HSE06 gives interstitial hydrogen close to the interface of SiO2 with the (1-100) face of 4H-SiC (distance to interface 1 = 1.7 Å, in a-SiO2, CN(O) = 1 at q = +1, CN(O) = 1 at q = -1) (remark: one site in one model; its rebonding leaves an atom further out short of a bond; involves a charge that breaks a bond of the interface's own; the H stays a proton, with its electrons on the stack's own atoms) a M_tot (spin) for charge state -1 of 0.00 μ_B, a H–O bond length, the shortest bond of the H atom, in charge state -1 of 0.963 Å and a net atomic charge on the H atom from IAO population analysis, charge state -1 of 0.39 e. HSE06 predicts that Si on Ga's site with added H near the interface of Al2O3 on cation-terminated In0.5Ga0.5As(001) (3.7 Å deep in In0.5Ga0.5As, from interface 1 at its cation-terminated top (001) face bordering Al2O3) (remark: one site in one model; the passivant doesn't stay bonded at the defect) has a M_tot (spin) for charge state +2 of 0.00 μ_B. HSE06 gives a near-interface V_Ga for SiO2 on polar-face GaN (GaN (0001) Ga-face against SiO2, interface 1, 5.9 Å into GaN, site bonded to 4 N) (remark: one site in one model) a M_tot (spin) for charge state -2 of 1 μ_B, a closest N–N distance across the vacancy at charge -2 of 3.43 Å and a Hirshfeld spin moment of the N atom carrying the most spin, charge state -2 of 0.75 μ_B. HSE06+D3(BJ) predicts that a V_S–NH complex near the a-HfO2/monolayer MoS2 interface (d = 1.5 Å from interface 1 into ML MoS2) (remark: one site in one model; the passivant doesn't stay bonded at the defect) has a M_tot (spin) for charge state +2 of 0.00 μ_B. HSE06 predicts that interstitial H near the Ge(110)/GeO2 interface (distance to interface 2 = 1.3 Å, in a-GeO2, CN(O) = 1 at q = +1, CN(O) = 1 at q = -1) (remark: one site in one model; the H stays a proton, with its electrons on the stack's own atoms; its depth differs with its charge) has a M_tot (spin) for charge state -1 of 0.00 μ_B, a H–O bond length, the shortest bond of the H atom, in charge state -1 of 0.969 Å and a net atomic charge on the H atom from IAO population analysis, charge state -1 of 0.38 e. HSE06 gives an O vacancy with added NH near the interface of amorphous SiO2 on amorphous InGaZnO4 (d_int = 2.2 Å (in a-InGaZnO4, from interface #1)) (remark: one site in one model) a M_tot (spin) for charge state +2 of 0.00 μ_B. HSE06 gives an O vacancy with added S near the interface of monoclinic HfO2(001) on amorphous SiO2 (0.7 Å into the monoclinic HfO2 from interface 1) (remark: one site in one model; the defect moves or rebonds away from this site; its depth differs with its charge) a M_tot (spin) for charge state +6 of 0.00 μ_B, a S–O bond length, the shortest bond of the S atom, in charge state +6 of 1.494 Å and a net atomic charge on the S atom from IAO population analysis, charge state +6 of 1.78 e. HSE06+D3(BJ) gives an O vacancy near the interface of amorphous Al2O3 on single-layer WSe2 (at a depth of 2.1 Å in amorphous Al2O3 from interface 2, 3-fold coordinated by Al) (remark: one site in one model) a M_tot (spin) for charge state +2 of 0.00 μ_B and a closest Al–Al distance across the vacancy at charge +2 of 3.98 Å.